DFT results

clean NiSi(010) surface (indexed in Pnma with b as the shortest axis), surface Ni atom (bonded to 6 Si, and to Ti of the adsorbate; 1.4 Å below the adsorbate-free surface's top heavy atom) beside intact adsorbed Ti(OMe)4, coverage 0.89 per nm² / RPBE ΔSCF on r²SCAN+rVV10 geometries (remark: its lab check passed, but had no case like this; the thin slab distorts; the surface is metastable, as it has a lower form; partly dissociated, with a bond stretched by over 18%) / core-level Ni 2p3/2 binding-energy shift (relative to the substrate's own line): -0.24 eV
amorphous indium-gallium oxide (2:1 In:Ga), In atom (bonded to 5 O; to 6 O without the defect; 3.88 Å from the defect) at an O vacancy holding one H (charge +1; as H on metal; the missing O was bonded to 2 In and 2 Ga; nearest metals Ga at 2.0 Å, In at 2.0 Å, In at 2.2 Å, Ga at 2.5 Å and Ga at 3.7 Å) / LAK on r²SCAN geometries (remark: such values missed their lab check, which had only other elements; a learned potential made the glass) / quadrupole coupling C_Q of ¹¹⁵In: 338 MHz
β-Si3N4(0001) with 6.0 NH2 and 6.0 NH per nm², band of the symmetric N-H stretch of NH2 bonded to Si (one mode per cell) at the reacting site after the step Ru(chd)(CO)3 → Ru(chd)(CO)2* + CO (chd = 1,3-cyclohexadiene), 1.5 nm² cell / r²SCAN+rVV10 (remark: the product may have lower forms) / mean length of the stretching bonds: 1.014 Å / Cartesian force constant between the bond's two atoms (along the bond): 41.2 eV/Å²
Sr-doped wurtzite Zn₀.₆₇Mg₀.₃₃O with Sr on 4.17% of cation sites, stress-free, one quasi-random Zn30Mg16Sr2O48 cell, lowest unconstrained path found for polarization reversal in 48 formula units / HSE06 on r²SCAN+rVV10 geometries (remark: not checked against measurements) / switching barrier: 47.2 meV per formula unit